DFT results

We ran optB88-vdW//rev-vdW-DF2 on adsorbed N(CH3)3 on Al/Sc-terminated Al3Sc(111) (remark: the same calculation in rev-vdW-DF2 missed its lab check on binding energies) and found that its adsorption Gibbs free energy ΔG_ads(T, p) at T = 200 °C and p = 10 Pa, harmonic approximation is 0.17 eV, its adsorption Gibbs free energy ΔG_ads(T, p) at T = 300 °C and p = 10 Pa, harmonic approximation is 0.42 eV and its adsorption Gibbs free energy ΔG_ads(T, p) at T = 400 °C and p = 10 Pa, harmonic approximation is 0.66 eV.
We ran PBEsol on the As–vacancy pair moving on the Si sublattice in orthorhombic NiSi (No. 62) (path: the lowest for long-range travel along one line) (remark: not checked against measurements) and found that its E_mig is 1.61 eV, its ΔV_m (> 0 if the migration barrier rises under compression) is 5.1 Å^3, its biaxial strain sensitivity of the activation energy for migration, (001) plane, tension positive is -79 meV/% and its change in migration barrier per unit tensile strain, uniaxial stress along [100] is -60 meV/%.
We ran B3LYP-D4/C-PCM on the third transition state in the aqueous cleavage of the Si-O bond of Si(OSi(OH)3)(OH)2-OSi(OH)3 (a cluster model of SiO2) by HF with H3O⁺ (3 further explicit waters, etchant at 1 mol/L, its parts already together, associative path; at this point: H transfer) and found that its silicon–oxygen separation along the bond to the leaving group is 1.874 Å and its absolute value of the imaginary frequency is 534 1/cm.
We ran r²SCAN on a P_Hf center in monoclinic HfO2 (net spin 0 μB at charge +1 and 1 μB at charge 0, in a metastable form at charge +1) (remark: one charge is never the lowest (negative U); from an extrapolated curve; such values missed their lab check) and found that its Franck–Condon shift d_FC in charge state 0, from the geometry of charge state +1 is 3.29 eV.
When the reaction Si-O + HBr → Si-Br + H-O of one molecule with one Si-O bond in a-SiO2 (at one 1.61 Å bond picked as typical, with the attacked Si bonded to 4 O, and the leaving O to 2 Si at an angle of 158° to the bond, with the molecule beside it, before it reacts) is calculated with r²SCAN+rVV10 (remark: a learned potential made the glass), the partial charge of the attacked silicon from Bader analysis is 3.27 e, the net atomic charge of the leaving O from Bader analysis is -1.64 e, the Bader charge on the Br atom of the molecule is -0.18 e and the net Bader charge on the transferring H is 0.19 e.
We ran HSE06 ΔSCF on r²SCAN+rVV10 geometries on a Cl atom (bonded to Al) of gaseous aluminium monochloride (AlCl) (isolated molecule) (remark: its lab check passed, but lacked some of these elements) and found that its Cl 2p3/2 binding energy (referenced to the vacuum level, calibrated to one measured line) is 205.36 eV and its Cl 2p3/2 XPS chemical shift referenced to the Cl atom bonded to H in the free HCl molecule is -2.03 eV.
When a 2-atom Rh cluster on β-Si3N4(10-10) with 4.5 NH2 and 4.5 NH per nm² (unreacted with the surface) is calculated with PBEsol (remark: the same calculation in r2SCAN+rVV10 missed its lab check; may include a change of the surface itself; an atom lies within the surface), the energy of the heaped or upright form less the flat-lying form is -0.36 eV.
When the V_Al–V_N complex in w-AlN (charge +1, spin 1/2, about C1 symmetry, nucleus: N with 4 Al at 1.88 to 1.90 Å, 2.91 Å from the atom with the most spin, the higher in isotropic coupling's size of 2 such) is calculated with r²SCAN on HSE06 geometries, the quadrupolar coupling constant C_Q for nitrogen-14 is 0.08 MHz and the ∫(ρ↑ − ρ↓) dV over the atom's Voronoi cell is 0.034 electrons.
When interstitial O in amorphous InGaZnO4 of low density (5.53 g/cm³) (at a site where it rests at charge 0 as a peroxide ion, with O bonded to Zn at 2.00 Å, Ga at 2.05 Å, In at 2.38 Å, and O bonded to Zn at 1.97 Å, Zn at 2.11 Å) is calculated with r²SCAN (remark: a learned potential made the glass; not checked against measurements, and a related check on crystals missed; one site in one model; includes a lasting rearrangement of the glass), the (0/-2) level relative to the valence band maximum is 0.57 eV.
We ran optB88-vdW//rev-vdW-DF2 on SiHCl adsorbed on Ni(111) (remark: the same calculation in rev-vdW-DF2 missed its lab check; some starts fell apart, so it may be short-lived) and found that its formation energy E_f with respect to gaseous SiH4, HCl and H2 is -2.06 eV.
We ran PBEsol on LuNi4B (No. 191) (remark: not checked against measurements) and found that its combined area of the spin-up and spin-down Fermi surfaces is 20.8 Å⁻², its Fermi velocity averaged over the Fermi surface is 4.25 ×10⁵ m/s and its density of states at the Fermi level is 0.383 states/(eV atom).
When the gas-phase reaction [Bi(OH)3]2 → 2 Bi(OH)3 is calculated with ωB97M-V//PBE0-D3(BJ) (remark: not checked against measurements), the ΔH_diss(298 K) is 88.9 kJ mol⁻¹, the G(products) − G(reactants) at 298 K and 1 bar is 33 kJ mol⁻¹, the G(products) − G(reactants) at 500 K and 1 bar is -7 kJ mol⁻¹ and the G(products) − G(reactants) at 700 K and 1 bar is -47 kJ mol⁻¹.
When a two-atom system of uncharged Hf and Os in free space (lowest electronic state found, relative to the separate atoms) is calculated with scalar-relativistic ωB97M-V (remark: not checked against measurements; lacks spin-orbit coupling, which matters here), the interaction energy at a separation of 1.8 Å is -1.237 eV and the interaction energy at a separation of 2 Å is -3.299 eV.
We ran r²SCAN ΔSCF on a Ga atom (neighbours O at 1.90, 1.92, 1.95 and 1.98 Å; H at 1.57 Å; nearest metal Ga at 2.83 Å; 1.57 Å from the defect) at interstitial H (charge -1; as H on metal; nearest metals Ga at 1.6 Å, Ga at 2.3 Å, Ga at 2.6 Å, Ga at 2.7 Å and Ga at 3.1 Å) in amorphous Ga2O3 (remark: not checked against measurements; a learned potential made the glass; usually not the lowest form at this charge; includes a lasting rearrangement of the glass; without the cell's charged background, about 0.2 eV higher per unit of positive charge) and found that its Ga 2p core-level binding energy shift relative to the Ga average in the defect-free film is -0.45 eV.
We ran HSE06 on an O vacancy holding two H in amorphous In-Zn oxide (In:Zn = 1:2) (remark: a learned potential made the glass; not checked against measurements) and found that its standard deviation of the easiest single hop's barrier height over sites, for H hopping from metal to metal in charge state 0 is 0.33 eV.
When vacancy-compensated layered hexagonal GaN (buckling fixed at zero, 18.8 cation% Be, 6.25% of N sites vacant) (stress-free, one quasi-random Ga39Be9N45 cell) is calculated with r²SCAN (remark: not checked against measurements), the a-axis lattice constant is 3.275 Å and the unit-cell parameter c is 4.589 Å.
We ran rev-vdW-DF2 on the reaction RuF3* → RuF2* + F* on Ru/Si-terminated CsCl-type RuSi(110) (remark: this method puts whole depositions too far uphill) and found that its reaction energy for separately adsorbed reactants and products is -0.41 eV.
When the gas-phase dissociation 1,3-C4F6⁻ → CF2CFCFCF⁻ + F (parent molecule: hexafluoro-1,3-butadiene) is calculated with ωB97M-V//ωB97X-D3(BJ) (remark: not checked against measurements), the reaction energy for dissociation at 0 K is 3.08 eV.
We ran LDA on monoclinic P21/c Hf0.5Zr0.5O2 with 6.25% cation-site Sc doping and 1.56% of O sites vacant for charge compensation (stress-free, one quasi-random Hf15Zr15Sc2O63 cell) (remark: not checked against measurements) and found that its shortest cell edge in the pseudocubic setting is 5.074 Å, its intermediate pseudocubic lattice parameter is 5.149 Å and its max(a_pc, b_pc, c_pc) is 5.231 Å.
We ran transition-state theory on optB88-vdW//r²SCAN+rVV10 on the reaction Ru(EtCp)(dmpd) → C14H19Ru* + H* (by C-H scission; Ru(EtCp)(dmpd) = (2,4-dimethylpentadienyl)(ethylcyclopentadienyl)ruthenium) at a full inhibitor layer of trimethoxy(propyl)silane (bound by Si(nPr)(OMe)3 → SiC6H15O3* + ½ H2; 1.9 per nm²) on clean Ru(0001) (1.57 nm² cell, gas at 10 Pa) (remark: not checked against measurements; a product has no bond to the surface, and might desorb; an unconfirmed saddle; with estimated vibrations) and found that its decadic logarithm of the reverse reaction rate constant, k in s⁻¹, at 250 °C is 7.9.
We ran a collision-limit estimate on CCSD(T)//PBE0-D3(BJ) on the gas-phase reaction Pt(EtCp)2 → Pt(EtCp) + EtCp (remark: not checked against measurements) and found that its log10(k∞,max/s⁻¹) at 200 °C is -16.2, its log10(k∞,max/s⁻¹) at 300 °C is -9.6 and its log10(k∞,max/s⁻¹) at 400 °C is -4.9.
We ran ωB97M-V//ωB97X-D3(BJ) on gaseous InCl(OEt) (name: chloro(ethoxo)indium) and found that its In 5s character of the orbital vacated on vertical ionization is 40 %, its O 2p character of the orbital vacated on vertical ionization is 19 %, its Cl 3p character of the orbital vacated on vertical ionization is 16 %, its In 5p character of the orbital vacated on vertical ionization is 15 %, its fraction of the vertically ionized orbital outside the occupied free-atom shells is 6 % and its r_rms of the orbital vacated on vertical ionisation is 2.0 Å.
We ran harmonic transition-state theory on rev-vdW-DF2 on the reaction Al(N(CH3)2)2Br* → Al(N(CH3)2)2* + Br* on Al-terminated γ-TiAl(110) (remark: this method missed its lab check on barriers) and found that its log₁₀ of the forward rate constant k_f (s⁻¹) at 200 °C is 9.6, its log₁₀ of the forward rate constant k_f (s⁻¹) at 300 °C is 10.1, its log₁₀ of the forward rate constant k_f (s⁻¹) at 400 °C is 10.5, its log10 of the backward rate constant in site⁻¹ s⁻¹ at 300 °C and unit coverages is 11.2 and its reactive sticking coefficient at 300 °C (log10) is 0.0.
When Cu interstitial in amorphous SiOCN with an H content of 11% (charge +1, mean over cells) is calculated with PBEsol on r²SCAN geometries (remark: not checked against measurements; the glass is a bond-switching model), the ΔE‡ for 10 Å migration from the lowest-energy site is 1.38 eV.
When the gas-phase EI fragmentation pathway TiF3(OH) + e⁻ → TiF2(OH) + F⁺ + 2e⁻ is calculated with PBE0-D3(BJ)//ωB97X-D3(BJ) (remark: not checked against measurements), the thermochemical threshold E_th(0 K) is 23.04 eV.
When a surface Ru atom (bonded to 6 Al and 4 Ru, and to Cl of the adsorbate; 0.2 Å above the adsorbate-free surface's top heavy atom; one of 4 alike) beside intact adsorbed TaCl5 on bare RuAl(110) (coverage 1.00 per nm²) is calculated with r²SCAN on r²SCAN+rVV10 geometries (remark: at best metastable, as a reacted form is lower), the ground-state partial charge on Ru from Bader analysis is -1.44 e and the QTAIM charge of Ru in the presence of the core hole, including the hole's charge is -1.32 e.
We ran PBE0-D3(BJ)//ωB97X-D3(BJ) on the gas-phase ion-pair formation e⁻ + SnMe2(OH)2 → SnMe(OH)2⁺ + CH3⁻ + e⁻ (remark: not checked against measurements) and found that its thermochemical threshold E_th(0 K) is 10.08 eV.
When the band of the P-H stretch of PH2 bonded to Ge (one mode per cell) at the reacting site after the step PH3(g) → PH2* + H* (at the two atoms of one dimer (bare Ge and bare Ge)) on bare Si(001)-2×1 (2.4 nm² cell) is calculated with r²SCAN+rVV10 (remark: the product may have lower forms), the average length of the stretching bonds is 1.425 Å and the longitudinal interatomic force constant (Cartesian IFC) of the bond is 19.4 eV/Å².
When SiCl2I2 adsorbed on Si-terminated NbSi2(10-12) is calculated with detailed balance with unit sticking on rev-vdW-DF2 (remark: this method missed its lab check on binding energies), the log₁₀ of the desorption rate coefficient in s⁻¹ at 200 °C is 10.5, the log₁₀ of the desorption rate coefficient in s⁻¹ at 300 °C is 11.6 and the log₁₀ of the desorption rate coefficient in s⁻¹ at 400 °C is 12.3.
We ran RPBE//rev-vdW-DF2 on NH2(ads) on Ir(211) (1.09 nm² cell) and found that its adsorbate formation energy averaged over the layer, 12.8 nm⁻², with chemical potentials set by NH3(g) and H2(g) is 0.48 eV.
When the reaction Ta(CO)4* → Ta(CO)3* + CO* on Si-terminated TaSi2(10-12) is calculated with rev-vdW-DF2 (remark: the barrier may be too low, as DFT didn't follow the whole path), the Ta–C distance in the transition state, breaking bond is 3.47 Å, the abs(ν_imag) at the TS, rigid slab is 33 1/cm, the net charge on the adsorbate at the saddle point (Bader partitioning) is -0.28 e and the change in forward activation energy on including zero-point energy is 0.00 eV.
We ran r²SCAN + Boltzmann transport with a constant mean free path on Zr5Pb3Si (No. 193) (r2SCAN structure) (remark: this method missed its lab check; the mean Hall coefficient's sign depends on the scattering that is assumed; the bands' parts of the mean Hall coefficient nearly cancel, so unequal scattering could change even its sign) and found that its weak-field ordinary Hall coefficient at 295 K with the magnetic field along the a axis is -0.187 ×10⁻¹⁰ m³/C, its initial slope dρ_H/dB of the ordinary Hall resistivity at 295 K for B ∥ c (negative if electron-like) is 4.21 ×10⁻¹⁰ m³/C and its ordinary R_H at 295 K (low-field limit, directional average, negative if electron-like) is 1.28 ×10⁻¹⁰ m³/C.